Calculated properties

Calculations on Al2Se3 [P3m1] with PET-MAD-S 1.6+D3(BJ) (machine-learned potential) yield a formation energy of -0.99 eV atom⁻¹. In the lab, Al2Se3 (phase not stated) shows a formation enthalpy of -129 kcal/mol (298 K). Calculations on NaO₂Cl [C2/c, no. 15] with r2SCAN+rVV10 yield a formation energy of -0.79 eV atom⁻¹. As measured, it has a formation enthalpy of -73.85 kcal/mol, or -0.8006 eV/atom (298 K). Calculations on Nb₂N₃ [Pnma, no. 62] with GAM (remark: doubtful: it includes the strain energy of another functional's geometry) yield a formation energy of -0.24 eV atom⁻¹. With DFT-PBEsol, we obtain for SnSi [Cm] a formation energy of 0.13 eV atom⁻¹. Calculations on Sr₄Zn₃F₁₄ [P-62m, no. 189] with DFT (LDA) (remark: doubtful: it includes the strain energy of another functional's geometry) yield a formation energy of -3.56 eV atom⁻¹. With DFT-PBEsol, we obtain for a 2D sheet of Ti₂MoS₆ a formation energy of -1.06 eV atom⁻¹. With DFT (r2SCAN), we obtain for Cu₄Al₄S₄TeSe₃ [Pm, no. 6] a formation energy of -0.74 eV atom⁻¹. Calculations on NiRh₃Al₈ [Pm-3m, no. 221] with hybrid DFT (HSE06) (remark: doubtful: it includes the strain energy of another functional's geometry) yield a formation energy of -0.74 eV atom⁻¹. Calculations on TiNb2Ni3Cu3Al3 [Imm2] with r2SCAN+rVV10 yield a formation energy of -0.38 eV atom⁻¹. Calculations on Ba₄Ca₈AlPb₃ [Cm, no. 8] with hybrid DFT (HSE06) (remark: doubtful: it includes the strain energy of another functional's geometry) yield a formation energy of -0.39 eV atom⁻¹. Calculations on Hf₃B₂ [P4/mbm, no. 127] with DFT (LDA) (remark: doubtful: it includes the strain energy of another functional's geometry) yield a formation energy of -0.48 eV atom⁻¹. With PET-MAD-S 1.6+D3(BJ) (machine-learned potential), we obtain for Sn₂Si₃GeSe₁₂ [P1, no. 1] a formation energy of -0.40 eV atom⁻¹.